{"formula": "In3AlSbAs3", "sg": "Pmm2", "xc": "PET-OMAD-S (machine-learned potential)", "remark": "without LO-TO splitting", "ω_max(Γ) [cm^-1]": 321}
{"formula": "Rb2CsTcO4", "sg": "I-4, #82", "xc": "MACE-MPA-0 (machine-learned potential)", "remark": "without LO-TO splitting", "ω_max(Γ) [cm^-1]": 710}
{"formula": "BeAg2SiTe4", "sg": "I-42m, #121", "xc": "PBEsol", "remark": "without LO-TO splitting", "ω_max(Γ) [cm^-1]": 454}
{"formula": "Au2RuBr6", "sg": "R-3, #148", "xc": "r2SCAN+rVV10", "remark": "without LO-TO splitting", "ω_max(Γ) [cm^-1]": 226}